Calculated properties

Within DFT-LDA, the (010) face of orthorhombic Sc$_5$Sb$_4$Se (space group Immm) (8.6 Å thick) is found to have a calculated electronic band gap of 0.0 eV.
Within r2SCAN meta-GGA, a neutral V$_{\mathrm{Ge}}$ center in tetragonal Fe$_6$GeSi (space group P4/mmm) (32-atom simulation cell, with respect to the elemental phases) (remark: doubtful: it includes the strain energy of another functional's geometry) is found to have an E$_{form}$ of 1.7 eV.
A neutral Cu-on-Mg antisite in SrMgCu2 (space group P63/mmc) (32-atom cell, from the pure elements) was studied in DFT-LDA (remark: doubtful: it includes the strain energy of another functional's geometry), where its E$_{form}$ equals 0.5 eV.
The (110) face of orthorhombic Zn$_2$SnSiN$_4$ (space group Pmn2$_1$) (8.4 Å thick) was studied in HSE06 hybrid DFT, where its surface formation energy equals 1.6 J/m².
The (001) face of triclinic Sn$_2$HgBi$_2$ (space group P$\bar{1}$) (5.7 Å thick) was studied in HSE06 hybrid DFT (remark: doubtful: it includes the strain energy of another functional's geometry), where its surface formation energy equals 0.5 J/m².
Within r2SCAN meta-GGA, the (11-20) surface of LaAgSeTe (space group R-3m) (11.8 Å film) is found to have an E$_{vac}$ − E$_{VBM}$ of 4.7 eV.
The (100) surface of Fe2Ni5 (space group C2/c) (10.9 Å film) was studied in r²SCAN+rVV10, where its density of states within about 0.2 eV of the Fermi energy equals 0.782 states/eV per atom, its electron spin polarization in an energy window around E$_F$ equals -65.98 % and its highest spin moment of any atom equals 3.135 μ_B.
SrAu2ZnGa (space group I-4m2) was studied in r2SCAN meta-GGA, where its volume equals 22 A^3/atom.
Within HSE06 hybrid DFT, the (100) surface of Ag3BrI2 (space group Imm2) (11.3 Å film) (remark: doubtful: it includes the strain energy of another functional's geometry) is found to have a surface formation energy of 0.1 J/m².
Within DFT (PBEsol), tetragonal Ti$_6$RuFe (space group I4/mmm) is found to have a C$_{33}$ of 216.8 GPa, a C$_{44}$ of 68.49 GPa, a Poisson's ratio from the Hill-averaged bulk and shear moduli of 0.306, a longitudinal wave velocity of the polycrystalline aggregate of 6.249 km/s, a polycrystalline shear wave velocity of 3.307 km/s and a Debye temperature derived from elastic moduli of 447.2 K.
Within HSEsol, the (100) surface of Ti5WGe2Si2 (space group Cmmm) (3.5 Å film) is found to have a work function Φ of 4.0 eV.
Within DFT (PBEsol), a (110) film of Co3Pt2Al (about 8 Å thick ({110} on the underlying tetragonal axes), with Mn for the outermost Al) (remark: doubtful) is found to have a density of states within about 0.2 eV of the Fermi energy of 1.306 states/eV per atom.
The (110) surface of FeCo2Pt3Ni2 (space group P4mm) (7.6 Å film) was studied in DFT (PBEsol), where its net magnetization equals 1.1 μ_B/atom.
Within r2SCAN meta-GGA, a Cd$_{\mathrm{Mn}}$ center in tetragonal MnFeSn$_4$ (space group I422) (on 1 of 4 sublattice sites) is found to have a density of states within about 0.4 eV of the Fermi energy of 0.516 states/eV per atom, an electron spin polarization in an energy window around E$_F$ of -18.35 %, a cell spin magnetic moment of 18.64 μ_B and a highest spin moment of any atom of 3.644 μ_B.
A neutral V$_{\mathrm{Mo}}$ center in tetragonal MoRh$_2$Co (space group I4/mmm) (32-atom simulation cell) was studied in DFT (PBEsol), where its density of states within about 0.4 eV of the Fermi energy equals 1.095 states/eV per atom, its electron spin polarization in an energy window around E$_F$ equals -12.75 %, its cell spin magnetic moment equals 11.45 μ_B and its highest spin moment of any atom equals 1.363 μ_B.
Within r2SCAN meta-GGA, a neutral Zn$_{\mathrm{Cu}}$ center (site 1 of 2) in tetragonal PtCu$_6$Zn (space group P4/mmm) (32-atom simulation cell) is found to have an average outward displacement of the defect's nearest neighbors of 0.017 Å and a maximum host-atom displacement of 0.043 Å.
A neutral Mg$_{\mathrm{Cd}}$ center (site 1 of 3) in tetragonal MgCd$_5$Te$_6$ (space group P$\bar{4}$m2) (24-atom simulation cell, with respect to the elemental phases) was studied in r²SCAN+D3(BJ), where its E$_{form}$ equals -1.0 eV.
orthorhombic Pb$_4$S$_3$Se (space group Pmmn) was studied in r2SCAN meta-GGA, where its ΔE$_f$ equals -0.7 eV/atom.
GeSiC (space group I-4m2) was studied in r²SCAN+D3(BJ), where its density of states within about 0.2 eV of the Fermi energy equals 0.115 states/eV per atom.
Within WC, the (110) face of tetragonal TiVZn$_4$ (space group P4/mmm) (7.7 Å thick) (remark: doubtful) is found to have a net magnetization of 0.2 μ_B/atom.
The (001) surface of InAl8 (space group I4/mmm) (4.0 Å film) was studied in DFT (PBEsol), where its surface formation energy equals 1.0 J/m².
Within DFT (PBEsol), a neutral V$_{\mathrm{Fe}}$ center (next to 8 Fe, 2 Ni, 1 Pd and 1 Pt) in monoclinic Fe$_9$PtPdNi (space group Pm) (24-atom simulation cell, with respect to the elemental phases) is found to have an E$_{form}$ of 1.8 eV.
A (001) film of Ta2Rh2In (about 8 Å thick (on the ordered crystal's own axes)) was studied in HSE06 hybrid DFT, where its calculated electronic band gap equals 0.0 eV.
A Cd$_{\mathrm{Al}}$ center in tetragonal Pd$_2$CuAl$_4$ (space group P4/mmm) (on 1 of 16 sublattice sites) was studied in DFT (PBEsol), where its substitution energy E$_{sub}$ equals 0.9 eV.